Simulation summary

Compound; Space group; Case; Method; Remark; Result; observed
TiO₂(B); C2/m, No. 12; +3.6% axial strain in the [001] direction; PBE; doubtful; directionally averaged hole effective mass (harmonic mean) 3.687 m₀; unstrained TiO2 (anatase, I41/amd): hole mass 0.8 m_e (298 K)
hexagonal ordered Ge₀.₅Si₀.₅O₂; P6₃, No. 173; -; PBEsol; -; directionally averaged hole effective mass (harmonic mean) 2.048 m₀; -
chalcopyrite MgGeAs₂; -; at the lattice parameters of MgSiAs₂; WC; -; "directionally averaged hole effective mass (harmonic mean) 0.142 m₀; VRH shear modulus G 21.99 GPa; E_VRH 59.85 GPa; elastic modulus C11 103.0 GPa; elastic modulus C12 57.70 GPa"; -
cubic Ti₄PdPt₃Ge₄; P4̄3m, No. 215; -; WC; -; directionally averaged hole effective mass (harmonic mean) 0.715 m₀; -
LaLuF6; P2/m; -; PBEsol; doubtful; directionally averaged hole effective mass (harmonic mean) 2.075 m₀; -
monoclinic SnZnSi₂O₆; C2/c, No. 15; (100) plane strained biaxially by +0.75%; PBEsol; doubtful; directionally averaged hole effective mass (harmonic mean) 4.150 m₀; -
rhombohedral In₃Ga₃WO₁₂; R3, No. 146; -; PBE; -; directionally averaged hole effective mass (harmonic mean) 4.397 m₀; -
Ge2SeTe; Pmn21; +1.12% shear strain between [001] and [010]; r2SCAN+rVV10; -; "directionally averaged hole effective mass (harmonic mean) 0.203 m₀; total energy per atom referenced to zero strain 0.144 meV atom⁻¹; shearing stress 0.154 GPa"; -
trigonal Mg₂SnSe₃; P3̄m1, No. 164; -; PBE; -; "directionally averaged hole effective mass (harmonic mean) 0.300 m₀; VRH shear modulus G 31.64 GPa; E_VRH 79.91 GPa; elastic modulus C11 93.24 GPa; elastic modulus C12 34.58 GPa"; -
monoclinic KCrAs₂S₇; C2, No. 5; (001) plane strained biaxially by +2.4%; PBEsol; doubtful; directionally averaged hole effective mass (harmonic mean) 2.759 m₀; -
Ge2N2O; Cmc21; -1% biaxial strain in the (100) plane; PBE; -; "directionally averaged hole effective mass (harmonic mean) 1.737 m₀; total energy per atom referenced to zero strain 1.870 meV atom⁻¹; half-trace of the in-plane stress tensor (compression negative) -1.876 GPa"; -
Hf3S5Se; P3m1; -; LDA; -; directionally averaged hole effective mass (harmonic mean) 0.283 m₀; -